Computed values

The initial uptake of bis(ethylcyclopentadienyl)ruthenium with no inhibitor on bare Ru(0001) versus aminated monoclinic HfO2(001), with 3.8 bridging NH2 and 3.8 bridging OH per nm² (p_precursor = 10 Pa) was studied in transition-state theory on optB88-vdW//r2SCAN+rVV10 (no better than guessing on published processes) (remark: r2SCAN+rVV10 missed its lab check on sticking probabilities; first steps on ideal surfaces, not a film's selectivity; the slab has a lower form; this approach missed its lab check on selectivity; uptake on Ru(0001) may be too high; uptake on nitrided HfO2 may be too high), where its log10 of the uptake rate on Ru(0001) over that on nitrided HfO2 (150 °C) equals 18.0, its log10 of the uptake rate on Ru(0001) over that on nitrided HfO2 (250 °C) equals 15.5 and its log10 of the uptake rate on Ru(0001) over that on nitrided HfO2 (350 °C) equals 13.7.